Computed values

formula	space group	case	method	remark	result
BaAg2GeSeS3	Cm	holes	HSE06+SOC	-	(S²σ/τ)_max at room temperature subject to abs(S) ≥ 100 μV/K 3.0 ×10¹⁰ W/(m K² s); (S²σ/τ)_max at T = 600 K subject to abs(S) ≥ 100 μV/K 8.4 ×10¹⁰ W/(m K² s); (S²σ/τ)_max at T = 900 K subject to abs(S) ≥ 100 μV/K 18 ×10¹⁰ W/(m K² s)
NiAl2Cl8	C2/c	-	r²SCAN+U+rVV10	-	convex hull distance ΔE_hull 33 meV per atom; ρ 2.45 g/cm³
Li1 Na3 O7 P2	C222_1, No. 20	-	DFT-r2SCAN	signs depend on the cell's orientation	piezoelectric matrix element e14 (stress-charge form) -0.06 C/m²; piezoelectric matrix element e25 (stress-charge form) -0.30 C/m²; piezoelectric matrix element e36 (stress-charge form) 0.40 C/m²
RbGeBr3	Pna21	-	r²SCAN and r²SCAN+rVV10	-	highest polar LO phonon frequency 217 cm^-1
phase Egg (AlSiO3(OH))	-	at 300 K	DFT-r2SCAN	-	phonon thermal conductivity 16 W/(m·K); isotope-pure lattice thermal conductivity (LTC) 16 W/(m·K); lattice thermal conductivity of a polycrystal with 100 nm grains 11 W/(m·K); thermal diffusivity α (lattice only) 5.6 mm²/s; constant-volume heat capacity 2.89 MJ/(m³ K); heat-capacity-weighted relative anharmonic linewidth (% of phonon frequency) 0.88
ZnGa2Se4 (zinc gallium selenide)	P-42m, No. 111	hole carriers	r²SCAN+SOC	-	(S²σ/τ)_max at room temperature subject to abs(S) ≥ 100 μV/K 14 ×10¹⁰ W/(m K² s)
Ag2Mg3F8 (silver magnesium fluoride)	C2/m, No. 12	at 300 K	DFT-r2SCAN	-	lattice contribution to the thermal conductivity along a within one grain of size 100 nm 1.2 W/(m·K); b-axis lattice thermal conductivity of a single 100 nm grain 1.7 W/(m·K); lattice thermal conductivity along the c axis within a single 100 nm grain 2.4 W/(m·K)
Ba3TiO5 (barium titanium oxide)	I4/mcm, No. 140	conduction-band electrons	HSE06+SOC	-	(PF/τ)_max (300 K) 14 ×10¹⁰ W/(m K² s); (PF/τ)_max (600 K) 29 ×10¹⁰ W/(m K² s); (PF/τ)_max (900 K) 38 ×10¹⁰ W/(m K² s)
BaCeN2 (barium cerium nitride)	P6_3/mmc, No. 194	-	DFT-r2SCAN	-	centroid of the Ba-projected phonon DOS 100 cm^-1; centroid of the Ce-projected phonon DOS 141 cm^-1; centroid of the N-projected phonon DOS 288 cm^-1
Sc-Re compound ScRe2	P6_3/mmc, No. 194	-	PBEsol+SOC	-	phonon energy at which the cumulative resistivity at 77 K reaches 50% of its total 16 meV
kotulskite (palladium monotelluride)	P6_3/mmc, No. 194	-	DFT-r2SCAN	-	rms atomic displacement of palladium per Cartesian direction at 298 K 0.108 Å; rms atomic displacement of tellurium per Cartesian direction at 298 K 0.099 Å
CdTiO3 (cadmium titanate)	Pmc2_1, No. 26	-	DFT-r2SCAN	-	ε∞ 6.20; refractive index n 2.49; birefringence Δn 0.040; sub-bandgap reflectance 0.182; electronic polarizability volume 8.34 Å³ per formula unit; highest polar LO phonon frequency 762 cm^-1
C16H12NiO12	P-1, No. 2	-	r²SCAN+rVV10 and HSE06	-	highest polar LO phonon frequency 3613 cm^-1
α-BaCaAlF7	-	-	DFT-r2SCAN	-	highest polar LO phonon frequency 688 cm^-1
MgGa2SnAs4 (magnesium gallium tin arsenide)	I-42m, No. 121	at 600 K	r²SCAN+rVV10	-	third- to second-order force ratio F3/F2 in percent at classical thermal displacements 25; percentage contribution of four-phonon processes to the scattering of heat-carrying phonons 18; tunnelling contribution as a percentage of thermal conductivity 2
LaAs2 (lanthanum diarsenide)	P2_1/c, No. 14	-	HSE06+SOC	-	intrinsic conductivity normalised by the scattering time τ along the axis of highest σ at room temperature 0.0025 ×10¹⁸ per Ω m s; intrinsic conductivity normalised by the scattering time τ along the axis of highest σ at 600 K 0.25 ×10¹⁸ per Ω m s; intrinsic conductivity normalised by the scattering time τ along the axis of highest σ at 900 K 1.4 ×10¹⁸ per Ω m s; intrinsic conductivity per relaxation time σ/τ at room temperature along the second most conductive axis 0.0018 ×10¹⁸ per Ω m s; intrinsic conductivity per relaxation time σ/τ at 600 K along the second most conductive axis 0.18 ×10¹⁸ per Ω m s; intrinsic conductivity per relaxation time σ/τ at 900 K along the second most conductive axis 1.1 ×10¹⁸ per Ω m s
LiBrO4·H2O	C2/c, No. 15	-	DFT-r2SCAN	-	ε∞ 2.51; ionic dielectric constant 3.34; refractive index n 1.58; birefringence Δn 0.027; sub-bandgap reflectance 0.051; electronic polarizability volume 7.83 Å³ per formula unit
SiC (silicon carbide)	P3m1, No. 156	hole carriers	HSE06+SOC	-	Seebeck coefficient S at T = 600 K and doping concentration 1e+18 cm⁻³ 682 μV K⁻¹; Seebeck coefficient S at T = 600 K and doping concentration 1e+19 cm⁻³ 484 μV K⁻¹; Seebeck coefficient S at T = 600 K and doping concentration 1e+20 cm⁻³ 289 μV K⁻¹
As1 Ba1 Ca2 Sb1	P4mm, No. 99	-	r²SCAN+rVV10 and r²SCAN	-	strongest IR peak position 158 cm^-1; absolute infrared intensity of the most intense band 381 km/mol; total IR intensity 1097 km/mol; highest polar LO phonon frequency 286 cm^-1
Hf1 La2 N2 S2	I4/mmm, No. 139	hole carriers	HSE06+SOC	-	Seebeck coefficient S at T = 900 K and doping concentration 1e+18 cm⁻³ 582 μV K⁻¹; Seebeck coefficient S at T = 900 K and doping concentration 1e+19 cm⁻³ 385 μV K⁻¹; Seebeck coefficient S at T = 900 K and doping concentration 1e+20 cm⁻³ 196 μV K⁻¹; Seebeck coefficient S at T = 900 K and doping concentration 1e+21 cm⁻³ 78 μV K⁻¹
Cu2C3N3H3I2	Cmc2_1, No. 36	-	r²SCAN+SOC	The undoped crystal's own electrons and holes change the coefficient by 10 μV/K or more up to 10¹⁹ per cm³ at 900 K, and the second set's often at heavier doping and lower temperature too. Those values hang on the gap, and on giving electrons and holes the same relaxation time. r2SCAN usually makes a gap too narrow. HSE06 gives these bands a gap of 2.00 eV	intrinsic Seebeck coefficient at 600 K 364 μV K⁻¹; intrinsic Seebeck coefficient at 900 K 319 μV K⁻¹
AgCuTiTe3	C2/m	-	r²SCAN+SOC	The undoped crystal's own electrons and holes change the coefficient by 10 μV/K or more up to 10¹⁹ per cm³ at 300 K, up to 10²⁰ at 600 K and up to 10²⁰ at 900 K, and the second set's often at heavier doping and lower temperature too. Those values hang on the gap, and on giving electrons and holes the same relaxation time. r2SCAN usually makes a gap too narrow. HSE06 gives these bands a gap of 0.46 eV	intrinsic conductivity normalised by the scattering time τ along the axis of highest σ at room temperature 0.79 ×10¹⁸ per Ω m s; intrinsic conductivity normalised by the scattering time τ along the axis of highest σ at 600 K 5.0 ×10¹⁸ per Ω m s; intrinsic conductivity normalised by the scattering time τ along the axis of highest σ at 900 K 11 ×10¹⁸ per Ω m s; intrinsic conductivity per relaxation time σ/τ at room temperature along the second most conductive axis 0.47 ×10¹⁸ per Ω m s; intrinsic conductivity per relaxation time σ/τ at 600 K along the second most conductive axis 3.0 ×10¹⁸ per Ω m s; intrinsic conductivity per relaxation time σ/τ at 900 K along the second most conductive axis 5.8 ×10¹⁸ per Ω m s
Ge1 Se1 Te1	Immm, No. 71	-	r²SCAN+rVV10	-	D(EF) with spin-orbit interaction 0.20 per eV per atom
Sr2CaAsN	Imma	holes	r²SCAN+SOC	The undoped crystal's own electrons and holes change the coefficient by 10 μV/K or more up to 10¹⁸ per cm³ at 900 K, and the second set's often at heavier doping and lower temperature too. Those values hang on the gap, and on giving electrons and holes the same relaxation time. r2SCAN usually makes a gap too narrow. HSE06 gives these bands a gap of 1.09 eV	(S²σ/τ)_max at room temperature subject to abs(S) ≥ 100 μV/K 3.1 ×10¹⁰ W/(m K² s)
TeSe	P1	at 300 K	r²SCAN+rVV10	-	median velocity of phonons carrying heat along the best-conducting direction 1.6 km/s; median lifetime of the phonons responsible for heat conduction along the easiest heat-flow direction 13 ps
half-Heusler NbIrSn	-	-	DFT-HSE06	-	ε∞ 17.7; refractive index n 4.21; birefringence Δn 0.000; sub-bandgap reflectance 0.380; electronic polarizability volume 12.1 Å³ per formula unit
stannite Cu2CdSnTe4	-	-	r²SCAN+rVV10	-	mean Cu on-site force constant 65 N/m; mean Cd on-site force constant 76 N/m; mean Sn on-site force constant 143 N/m; mean Te on-site force constant 118 N/m
N1 Sb1 Sr3	P6_3/mmc, No. 194	-	r²SCAN+rVV10	-	largest phonon frequency in the Brillouin zone 541 cm^-1; ⟨ωph⟩ 165 cm^-1; Debye temp. (from avg. phonon frequency) 317 K; maximum phonon gap 91 cm^-1; vibrational energy at 0 K 30.7 meV per atom; specific isochoric heat capacity cv at T = 298 K 0.290 kJ/(kg K)
Tl4Ce3YS8	R-3m	at 300 K	r²SCAN+rVV10	-	50% quantile of the κL-weighted phonon frequency distribution for a 100 nm grain size 72 cm^-1; 90% quantile of the κL-weighted phonon frequency distribution for a 100 nm grain size 188 cm^-1
CaRh3B2 (calcium rhodium boride)	P6/mmm, No. 191	-	DFT-r2SCAN	-	ωp 3.8 eV; vF,rms 0.65 ×10⁶ m/s; ħω_ln 26 meV; Allen–Dynes root-mean-square phonon frequency ω2 39 meV; product λ⟨ω²⟩ of electron-phonon coupling strength and mean-square phonon energy 210 meV²; phonon energy ħω where cumulative λ(ω) reaches λ/2 21 meV
Ga5P3Se2S	Pmm2	-	DFT-r2SCAN	signs depend on the cell's orientation	SHG coefficient d32 37.1 pm/V; SHG coefficient d31 -36.5 pm/V; SHG coefficient d33 -5.88 pm/V
wurtzite cadmium selenide	-	-	DFT-r2SCAN	-	hole Fröhlich polaron binding energy 27 meV; electron polaron binding energy (Fröhlich model) 10 meV